Compound	Case	Functional	Remark	Intensity-weighted mean harmonic frequency [cm⁻¹]
alpha-cristobalite SiO2 (101) surface carrying 4.9 × 10¹⁴ single silanols/cm²	band of the umbrella of CH3 bonded to Si (3 modes per cell) at the reacting site before the step O-SiMe3* + Sn(NMe2)4 → O-Sn(NMe2)3* + SiMe3(NMe2) (earlier: SiMe3(NMe2) binds at O-H and loses NMe2 as HNMe2), 1.6 nm² cell	rev-vdW-DF2	such values missed their lab check in r2SCAN+rVV10	1243